Relaxed structures from a DFT study of Ta on Si's site at the Frank partial of interstitial type in Si (Fd-3m)

They can include metastable forms and reference structures, such as a clean host or a free molecule. Learned potentials proposed many of the starting structures, and made any amorphous part.

The defect in the dipole's cell (Si623Ta, net moment 1 μB), relaxed in r2SCAN:
624
Lattice="20.0514 -20.3168 -0.0005 20.2121 20.3168 -0.0013 0 0 15.3992" pbc="T T T"
Si 25.358 -12.395 0.02
Si 18.647 -9.761 0.016
Si 14.13 -9.146 -0.002
Si 20.894 -9.017 0.039
Si 14.139 -6.759 0.039
Si 25.551 6.808 0.028
Si 18.797 9.022 0.04
Si 25.576 9.196 -0.002
Si 21.045 9.773 0.018
Si 14.335 12.4 0.022
Si 25.372 -10.053 0.06
Si 27.657 -9.526 0.105
Si 27.652 -7.146 0.123
Si 20.915 -6.668 0.08
Si 29.919 -6.573 0.136
Si 23.191 -5.988 0.103
Si 16.373 -5.893 0.066
Si 23.229 -3.618 0.145
Si 16.383 -3.515 0.118
Si 11.798 -2.81 0.119
Si 18.66 -2.737 0.131
Si 21.026 2.749 0.131
Si 23.298 3.534 0.122
Si 16.449 3.604 0.142
Si 23.323 5.915 0.067
Si 16.494 5.98 0.102
Si 9.777 6.56 0.133
Si 18.772 6.67 0.08
Si 12.042 7.14 0.121
Si 12.039 9.521 0.105
Si 14.322 10.056 0.061
Si 29.935 -4.183 0.185
Si 25.509 -2.924 0.177
Si 18.709 -0.366 0.196
Si 20.985 0.377 0.198
Ta 28.05 2.74 0.228
Si 14.164 2.894 0.169
Si 9.757 4.163 0.177
Si 25.507 -0.518 0.3
Si 14.173 0.473 0.281
Si 11.913 -0.294 0.425
Si 27.794 0.132 0.504
Si 8.298 -1.337 1.47
Si 31.325 1.356 1.465
Si 6.01 -1.134 1.594
Si 33.632 1.157 1.586
Si 19.742 -19.146 1.747
Si 35.833 -1.936 1.734
Si 33.719 -1.106 1.652
Si 5.951 1.127 1.652
Si 3.841 1.956 1.735
Si 37.807 1.98 1.728
Si 22.084 18.351 1.729
Si 19.937 19.16 1.746
Si 17.565 -15.995 1.83
Si 6.384 -4.763 1.838
Si 8.502 -3.631 1.837
Si 31.174 3.677 1.788
Si 33.313 4.785 1.825
Si 22.128 16.01 1.833
Si 24.119 -16.062 1.866
Si 19.758 -15.204 1.85
Si 26.442 -13.253 1.944
Si 13.085 -13.203 1.858
Si 19.754 -12.874 1.894
Si 15.268 -12.23 1.882
Si 21.988 -12.148 1.918
Si 15.274 -9.872 1.922
Si 10.812 -9.564 1.885
Si 17.502 -9.019 1.945
Si 10.855 -7.187 1.884
Si 33.327 -4.732 1.899
Si 35.619 -4.239 1.868
Si 6.363 4.739 1.897
Si 28.85 7.23 1.874
Si 22.193 9.034 1.946
Si 28.887 9.608 1.885
Si 24.419 9.897 1.923
Si 17.704 12.156 1.92
Si 24.428 12.253 1.885
Si 19.937 12.885 1.896
Si 26.612 13.229 1.862
Si 13.251 13.258 1.947
Si 19.934 15.217 1.852
Si 28.74 -10.444 2.034
Si 22.007 -9.814 1.961
Si 24.282 -9.191 1.988
Si 31.002 -7.504 2.047
Si 24.302 -6.831 2.026
Si 17.517 -6.657 1.988
Si 12.978 -6.027 1.968
Si 19.778 -5.885 2.009
Si 12.966 -3.592 2.034
Si 19.913 5.894 2.01
Si 26.715 6.091 1.952
Si 13.108 6.206 2.05
Si 22.174 6.672 1.989
Si 15.388 6.827 2.024
Si 8.695 7.494 2.043
Si 15.409 9.19 1.988
Si 17.684 9.82 1.962
Si 10.957 10.437 2.035
Si 26.582 -6.219 2.054
Si 26.615 -3.818 2.093
Si 19.808 -3.522 2.053
Si 22.095 -2.796 2.073
Si 15.227 -2.735 2.051
Si 22.117 -0.418 2.132
Si 17.569 0.422 2.128
Si 24.397 2.735 2.074
Si 17.59 2.798 2.071
Si 10.792 3.156 2.136
Si 19.876 3.53 2.055
Si 26.616 3.65 2.07
Si 13.07 3.8 2.085
Si 28.907 -3.231 2.174
Si 15.302 -0.34 2.179
Si 24.382 0.334 2.185
Si 10.877 0.719 2.425
Si 28.823 -0.837 2.474
Si 8.825 -0.067 3.333
Si 30.849 0.066 3.334
Si 5.033 -1.924 3.541
Si 34.63 1.941 3.531
Si 32.532 -1.587 3.577
Si 2.878 -1.157 3.644
Si 36.789 1.172 3.636
Si 7.152 1.597 3.572
Si 20.755 -18.343 3.675
Si 36.836 -1.141 3.659
Si 2.841 1.156 3.66
Si 34.512 4.234 3.742
Si 18.923 18.357 3.675
Si 20.833 -16.001 3.77
Si 23.049 -15.264 3.794
Si 16.469 -15.228 3.76
Si 23.079 -12.951 3.84
Si 16.433 -12.906 3.803
Si 18.645 -12.1 3.823
Si 11.955 -10.229 3.811
Si 14.116 -9.164 3.849
Si 9.706 -6.535 3.8
Si 5.179 -4.213 3.753
Si 9.726 -4.146 3.786
Si 32.245 -3.876 3.822
Si 7.447 3.881 3.818
Si 29.959 4.17 3.751
Si 29.986 6.562 3.791
Si 32.123 7.723 3.785
Si 27.739 10.258 3.812
Si 21.049 12.113 3.825
Si 27.783 12.621 3.792
Si 23.26 12.924 3.806
Si 16.613 12.961 3.841
Si 23.223 15.245 3.764
Si 16.64 15.276 3.795
Si 18.856 16.014 3.772
Si 25.358 -12.396 3.87
Si 25.372 -10.054 3.91
Si 18.649 -9.759 3.866
Si 20.897 -9.012 3.889
Si 14.133 -6.772 3.89
Si 20.92 -6.662 3.93
Si 16.367 -5.9 3.917
Si 27.902 2.796 3.939
Si 23.325 5.911 3.916
Si 18.772 6.67 3.932
Si 25.56 6.799 3.889
Si 18.797 9.021 3.89
Si 25.578 9.192 3.85
Si 21.045 9.772 3.868
Si 14.322 10.056 3.911
Si 14.335 12.399 3.873
Si 27.656 -9.527 3.957
Si 27.654 -7.147 3.976
Si 29.924 -6.588 3.998
Si 23.199 -5.976 3.953
Si 23.24 -3.6 3.995
Si 16.379 -3.52 3.969
Si 25.527 -2.897 4.024
Si 11.798 -2.81 3.969
Si 18.656 -2.741 3.982
Si 18.704 -0.369 4.047
Si 20.978 0.374 4.05
Si 21.01 2.747 3.993
Si 14.163 2.894 4.02
Si 23.277 3.529 3.993
Si 16.449 3.604 3.994
Si 9.758 4.163 4.027
Si 16.494 5.98 3.953
Si 9.778 6.56 3.983
Si 12.042 7.14 3.972
Si 12.039 9.52 3.957
Si 29.942 -4.205 4.056
Si 25.515 -0.474 4.137
Si 14.173 0.473 4.131
Si 11.913 -0.294 4.276
Si 27.783 0.267 4.277
Si 8.297 -1.336 5.32
Si 31.378 1.345 5.319
Si 6.01 -1.134 5.444
Si 33.667 1.149 5.443
Si 33.734 -1.113 5.504
Si 5.951 1.127 5.502
Si 19.737 -19.146 5.593
Si 35.842 -1.945 5.587
Si 3.841 1.956 5.585
Si 37.8 1.98 5.572
Si 22.083 18.352 5.578
Si 19.935 19.16 5.595
Si 24.122 -16.062 5.715
Si 17.563 -15.995 5.678
Si 19.758 -15.204 5.699
Si 13.079 -13.207 5.707
Si 19.756 -12.873 5.743
Si 15.263 -12.232 5.73
Si 10.808 -9.572 5.735
Si 10.854 -7.193 5.733
Si 6.383 -4.763 5.688
Si 33.33 -4.732 5.749
Si 35.624 -4.245 5.72
Si 8.502 -3.631 5.687
Si 31.179 3.648 5.659
Si 6.365 4.738 5.746
Si 33.301 4.783 5.672
Si 28.839 7.214 5.727
Si 28.886 9.594 5.733
Si 24.429 12.251 5.735
Si 19.937 12.885 5.746
Si 26.611 13.229 5.712
Si 19.933 15.217 5.702
Si 22.126 16.012 5.682
Si 26.443 -13.253 5.794
Si 21.99 -12.145 5.767
Si 15.272 -9.874 5.771
Si 22.011 -9.81 5.811
Si 24.286 -9.185 5.837
Si 17.501 -9.019 5.794
Si 17.517 -6.657 5.837
Si 12.976 -6.031 5.818
Si 26.722 6.04 5.808
Si 22.178 6.67 5.839
Si 22.193 9.032 5.796
Si 15.409 9.19 5.838
Si 17.684 9.82 5.812
Si 24.42 9.893 5.774
Si 17.703 12.156 5.769
Si 13.252 13.258 5.798
Si 28.741 -10.444 5.885
Si 31.005 -7.509 5.905
Si 24.307 -6.822 5.875
Si 26.587 -6.206 5.902
Si 19.78 -5.883 5.858
Si 26.622 -3.798 5.941
Si 12.965 -3.594 5.884
Si 19.811 -3.52 5.902
Si 22.098 -2.791 5.923
Si 15.225 -2.737 5.901
Si 24.463 2.742 5.904
Si 17.587 2.798 5.926
Si 19.871 3.53 5.913
Si 26.728 3.595 5.871
Si 13.07 3.799 5.936
Si 19.915 5.893 5.86
Si 13.108 6.205 5.9
Si 15.388 6.827 5.875
Si 8.695 7.494 5.893
Si 10.958 10.433 5.889
Si 28.901 -3.161 5.997
Si 22.122 -0.414 5.981
Si 15.301 -0.342 6.03
Si 24.389 0.346 6.034
Si 17.567 0.421 5.979
Si 10.792 3.156 5.987
Si 28.812 -0.72 6.289
Si 10.876 0.719 6.275
Si 8.824 -0.067 7.182
Si 30.861 0.08 7.188
Si 5.031 -1.922 7.39
Si 32.534 -1.585 7.424
Si 7.151 1.597 7.422
Si 34.646 1.94 7.39
Si 20.751 -18.343 7.524
Si 2.876 -1.157 7.494
Si 36.84 -1.141 7.511
Si 2.838 1.156 7.509
Si 36.801 1.172 7.491
Si 18.926 18.356 7.526
Si 20.839 -16.001 7.616
Si 23.054 -15.263 7.641
Si 16.466 -15.227 7.606
Si 9.706 -6.537 7.648
Si 5.178 -4.211 7.602
Si 9.725 -4.147 7.635
Si 29.967 4.167 7.617
Si 34.508 4.232 7.587
Si 29.988 6.559 7.642
Si 32.123 7.722 7.636
Si 27.783 12.617 7.64
Si 23.222 15.247 7.612
Si 16.643 15.273 7.647
Si 18.858 16.013 7.623
Si 16.432 -12.906 7.65
Si 23.081 -12.949 7.688
Si 25.36 -12.393 7.719
Si 18.645 -12.099 7.671
Si 11.955 -10.23 7.66
Si 18.65 -9.758 7.715
Si 14.116 -9.164 7.698
Si 20.898 -9.01 7.738
Si 14.133 -6.771 7.739
Si 32.246 -3.871 7.67
Si 7.445 3.881 7.668
Si 25.567 6.781 7.735
Si 18.797 9.022 7.74
Si 25.582 9.178 7.697
Si 21.045 9.772 7.718
Si 27.74 10.253 7.659
Si 21.048 12.113 7.674
Si 14.336 12.4 7.723
Si 23.259 12.926 7.653
Si 16.614 12.959 7.692
Si 25.374 -10.05 7.759
Si 27.659 -9.522 7.805
Si 27.655 -7.14 7.824
Si 20.922 -6.659 7.78
Si 29.919 -6.56 7.838
Si 23.201 -5.972 7.803
Si 16.368 -5.899 7.766
Si 23.243 -3.595 7.845
Si 16.381 -3.519 7.818
Si 11.797 -2.811 7.818
Si 18.659 -2.739 7.831
Si 21.038 2.749 7.835
Si 27.898 2.823 7.821
Si 23.32 3.53 7.829
Si 16.447 3.604 7.847
Si 23.331 5.911 7.767
Si 16.495 5.98 7.803
Si 9.777 6.559 7.833
Si 18.774 6.67 7.782
Si 12.042 7.137 7.823
Si 12.04 9.516 7.808
Si 14.322 10.056 7.761
Si 29.935 -4.162 7.888
Si 25.53 -2.887 7.875
Si 18.709 -0.366 7.896
Si 20.985 0.376 7.899
Si 14.162 2.894 7.871
Si 9.757 4.163 7.877
Si 25.518 -0.464 7.989
Si 14.173 0.472 7.982
Si 11.912 -0.295 8.126
Si 27.778 0.302 8.138
Si 8.297 -1.336 9.168
Si 31.384 1.355 9.173
Si 6.009 -1.134 9.293
Si 33.671 1.15 9.295
Si 19.741 -19.147 9.446
Si 35.84 -1.944 9.436
Si 33.73 -1.112 9.356
Si 5.949 1.127 9.351
Si 3.838 1.956 9.435
Si 37.807 1.98 9.428
Si 22.084 18.351 9.429
Si 19.937 19.159 9.447
Si 17.576 -15.994 9.517
Si 19.767 -15.202 9.542
Si 6.382 -4.761 9.535
Si 8.501 -3.631 9.536
Si 31.19 3.656 9.52
Si 33.312 4.787 9.523
Si 22.128 16.01 9.532
Si 24.119 -16.062 9.566
Si 26.443 -13.253 9.644
Si 13.084 -13.203 9.556
Si 19.759 -12.871 9.59
Si 15.267 -12.228 9.579
Si 21.992 -12.144 9.615
Si 15.275 -9.871 9.619
Si 10.809 -9.569 9.584
Si 17.503 -9.017 9.643
Si 10.855 -7.191 9.582
Si 33.329 -4.73 9.598
Si 35.623 -4.245 9.568
Si 6.363 4.739 9.596
Si 28.843 7.219 9.579
Si 22.195 9.032 9.645
Si 28.887 9.598 9.582
Si 24.42 9.896 9.614
Si 17.704 12.155 9.62
Si 24.428 12.253 9.579
Si 19.938 12.885 9.596
Si 26.61 13.231 9.558
Si 13.251 13.26 9.647
Si 19.934 15.216 9.552
Si 28.741 -10.443 9.733
Si 22.012 -9.808 9.659
Si 24.287 -9.182 9.686
Si 31.002 -7.5 9.743
Si 24.308 -6.819 9.724
Si 17.519 -6.655 9.686
Si 12.977 -6.029 9.667
Si 19.781 -5.881 9.708
Si 12.966 -3.593 9.733
Si 19.918 5.893 9.709
Si 26.723 6.051 9.669
Si 22.181 6.668 9.689
Si 15.387 6.827 9.724
Si 8.694 7.495 9.742
Si 15.409 9.19 9.688
Si 17.684 9.82 9.662
Si 10.956 10.439 9.733
Si 26.589 -6.202 9.751
Si 26.624 -3.794 9.79
Si 19.813 -3.518 9.752
Si 28.902 -3.149 9.847
Si 22.101 -2.788 9.773
Si 15.227 -2.736 9.75
Si 22.126 -0.41 9.832
Si 17.571 0.422 9.829
Si 24.476 2.749 9.764
Si 17.596 2.798 9.772
Si 10.79 3.156 9.837
Si 19.886 3.529 9.756
Si 26.739 3.611 9.752
Si 13.068 3.799 9.786
Si 13.108 6.205 9.751
Si 15.304 -0.34 9.879
Si 24.393 0.351 9.889
Si 28.808 -0.707 10.147
Si 10.876 0.719 10.125
Si 8.823 -0.067 11.032
Si 30.859 0.092 11.041
Si 5.032 -1.924 11.241
Si 34.646 1.942 11.244
Si 32.526 -1.582 11.275
Si 2.877 -1.157 11.344
Si 36.8 1.17 11.343
Si 7.15 1.597 11.271
Si 20.753 -18.343 11.376
Si 16.495 -15.222 11.445
Si 36.838 -1.143 11.361
Si 2.84 1.156 11.36
Si 34.547 4.238 11.419
Si 18.924 18.355 11.377
Si 20.833 -16.001 11.468
Si 23.049 -15.264 11.493
Si 23.079 -12.95 11.538
Si 16.44 -12.901 11.497
Si 18.651 -12.096 11.519
Si 11.958 -10.223 11.509
Si 14.119 -9.16 11.547
Si 9.706 -6.532 11.496
Si 5.179 -4.213 11.452
Si 9.725 -4.144 11.483
Si 32.245 -3.871 11.52
Si 7.445 3.881 11.518
Si 29.982 4.181 11.473
Si 29.995 6.572 11.493
Si 32.129 7.731 11.483
Si 25.577 9.198 11.543
Si 27.738 10.265 11.503
Si 21.049 12.113 11.524
Si 27.782 12.626 11.487
Si 23.261 12.924 11.503
Si 16.613 12.96 11.542
Si 23.224 15.245 11.462
Si 16.641 15.274 11.496
Si 18.857 16.013 11.473
Si 25.358 -12.394 11.569
Si 25.372 -10.052 11.608
Si 18.653 -9.756 11.564
Si 20.9 -9.009 11.587
Si 14.135 -6.768 11.588
Si 20.923 -6.658 11.629
Si 16.369 -5.897 11.615
Si 23.333 5.915 11.62
Si 18.773 6.67 11.63
Si 25.561 6.811 11.58
Si 18.797 9.021 11.59
Si 21.045 9.772 11.566
Si 14.321 10.056 11.61
Si 14.335 12.4 11.572
Si 27.657 -9.524 11.654
Si 27.653 -7.143 11.672
Si 29.919 -6.569 11.681
Si 23.202 -5.972 11.652
Si 29.937 -4.178 11.727
Si 23.245 -3.596 11.695
Si 16.382 -3.517 11.668
Si 25.531 -2.889 11.726
Si 11.798 -2.81 11.667
Si 18.66 -2.738 11.68
Si 18.712 -0.365 11.746
Si 21.04 2.75 11.686
Si 27.914 2.833 11.708
Si 14.164 2.894 11.719
Si 23.322 3.531 11.684
Si 16.45 3.604 11.692
Si 9.757 4.163 11.727
Si 16.495 5.98 11.651
Si 9.777 6.56 11.683
Si 12.041 7.14 11.671
Si 12.038 9.521 11.655
Si 25.519 -0.466 11.842
Si 20.989 0.377 11.751
Si 14.174 0.473 11.831
Si 11.913 -0.294 11.974
Si 27.775 0.301 12.009
Si 8.297 -1.336 13.019
Si 31.375 1.372 13.029
Si 6.01 -1.134 13.144
Si 33.664 1.151 13.147
Si 33.725 -1.111 13.204
Si 5.951 1.127 13.202
Si 19.739 -19.146 13.297
Si 35.836 -1.943 13.287
Si 3.84 1.956 13.285
Si 37.803 1.98 13.279
Si 31.27 3.693 13.338
Si 33.369 4.805 13.347
Si 22.084 18.351 13.279
Si 19.937 19.16 13.297
Si 24.118 -16.062 13.416
Si 17.565 -15.994 13.376
Si 19.759 -15.204 13.398
Si 13.1 -13.189 13.399
Si 19.755 -12.873 13.442
Si 15.278 -12.221 13.426
Si 10.813 -9.558 13.432
Si 10.856 -7.183 13.431
Si 6.384 -4.763 13.387
Si 33.328 -4.73 13.448
Si 35.622 -4.244 13.418
Si 8.502 -3.631 13.386
Si 6.362 4.739 13.446
Si 28.844 7.247 13.422
Si 28.888 9.619 13.426
Si 24.428 12.254 13.432
Si 19.938 12.885 13.446
Si 26.612 13.229 13.41
Si 19.934 15.216 13.402
Si 22.128 16.01 13.382
Si 26.442 -13.253 13.493
Si 21.989 -12.146 13.466
Si 15.28 -9.865 13.468
Si 22.009 -9.812 13.509
Si 24.284 -9.188 13.536
Si 17.507 -9.014 13.492
Si 17.52 -6.653 13.536
Si 12.979 -6.025 13.516
Si 26.719 6.092 13.507
Si 22.176 6.672 13.537
Si 22.193 9.034 13.495
Si 15.409 9.191 13.537
Si 17.684 9.82 13.512
Si 24.419 9.898 13.468
Si 17.704 12.156 13.47
Si 13.25 13.259 13.496
Si 28.74 -10.443 13.583
Si 31.001 -7.5 13.593
Si 24.304 -6.826 13.573
Si 26.584 -6.211 13.601
Si 19.782 -5.881 13.557
Si 26.622 -3.807 13.639
Si 12.967 -3.591 13.583
Si 19.813 -3.517 13.601
Si 22.101 -2.79 13.623
Si 15.227 -2.735 13.6
Si 24.478 2.745 13.623
Si 17.592 2.798 13.619
Si 19.879 3.53 13.601
Si 26.738 3.662 13.627
Si 13.07 3.8 13.634
Si 19.914 5.894 13.558
Si 13.108 6.206 13.599
Si 15.388 6.827 13.573
Si 8.694 7.495 13.592
Si 10.956 10.439 13.583
Si 28.908 -3.185 13.683
Si 22.133 -0.41 13.684
Si 15.303 -0.34 13.728
Si 24.404 0.344 13.749
Si 17.57 0.422 13.677
Si 10.791 3.156 13.686
Si 28.797 -0.768 13.991
Si 10.876 0.719 13.974
Si 8.825 -0.067 14.882
Si 30.831 0.076 14.872
Si 5.033 -1.924 15.091
Si 32.522 -1.584 15.124
Si 7.152 1.597 15.121
Si 34.638 1.943 15.094
Si 20.755 -18.343 15.225
Si 2.878 -1.157 15.194
Si 36.838 -1.141 15.209
Si 2.841 1.155 15.209
Si 36.795 1.173 15.195
Si 30.066 4.328 15.239
Si 18.924 18.356 15.226
Si 20.833 -16.001 15.32
Si 23.049 -15.264 15.343
Si 16.474 -15.227 15.309
Si 9.707 -6.535 15.348
Si 5.18 -4.213 15.303
Si 9.726 -4.145 15.335
Si 34.519 4.236 15.289
Si 30.037 6.664 15.332
Si 32.163 7.774 15.33
Si 27.783 12.622 15.34
Si 23.224 15.245 15.313
Si 16.64 15.276 15.347
Si 18.857 16.013 15.322
Si 23.078 -12.951 15.389
Si 16.433 -12.906 15.351
Si 18.645 -12.101 15.372
Si 11.973 -10.194 15.358
Si 32.243 -3.874 15.37
Si 7.445 3.881 15.368
Si 27.74 10.259 15.358
Si 21.049 12.114 15.374
Si 23.261 12.924 15.355
Si 16.613 12.961 15.392
